Calculated properties

crystal; space group; method; result
LaThH4; #141; r2SCAN; enthalpy of formation -0.67 eV atom⁻¹
La3MnRuS7; P21; r2SCAN; "mass density 4.88 g/cm3; formation energy with respect to competing phases 163 meV per atom; energy of cohesion 5.23 eV atom⁻¹"
Sr2(O2)F2; #12; HSE06+D3; V/N 15.3 Å³/atom
ThFeCo4; #187; r2SCAN; V/N 14.4 Å³/atom
NiVO4; #15; r2SCAN+U; bulk modulus B0 92 GPa
CuMg2InSe4; #121; r2SCAN+rVV10; net magnetic moment μ 0.00 Bohr magnetons per atom
Ru2FeSi; #166; r2SCAN; "shear modulus G 136 GPa; Young's modulus E 346 GPa"
HfCu4Si2; P42/mnm; r2SCAN; enthalpy of formation -0.33 eV atom⁻¹
Sc5As4Te; #71; r2SCAN; net magnetic moment μ 0.00 Bohr magnetons per atom
AgNbF6; #148; HSE06; calculated Eg 4.36 eV
Ti3SnC; #63; r2SCAN; net magnetic moment μ 0.00 Bohr magnetons per atom
GaGeO3; #162; HSE06; calculated direct gap Eg^dir 4.03 eV